Simulation summary

1. SrAgI5Br in No. 1: MS-PBEl (remark: doubtful: it includes the strain energy of another functional's geometry) enthalpy of formation -0.71 eV/atom
2. NaMg2InS4 in No. 121: PET-OMAD-S (machine-learned potential) enthalpy of formation -1.12 eV/atom
3. NaAgCdSiTe4 in No. 82: hybrid DFT (HSE06) enthalpy of formation -0.46 eV/atom
4. TiV2C2 in No. 71: SevenNet-l3i5 (machine-learned potential) enthalpy of formation -0.70 eV/atom
5. Sc3SeP2 in No. 71: DFT (PBEsol) enthalpy of formation -1.67 eV/atom
6. CaAlGa2 in No. 63: hybrid DFT (HSE06) (remark: doubtful: it includes the strain energy of another functional's geometry) enthalpy of formation -0.34 eV/atom
7. YPdAs in No. 186: r²SCAN+rVV10 enthalpy of formation -1.31 eV/atom
8. NaC2N2Br in No. 12: DFT (PBEsol) enthalpy of formation 0.15 eV/atom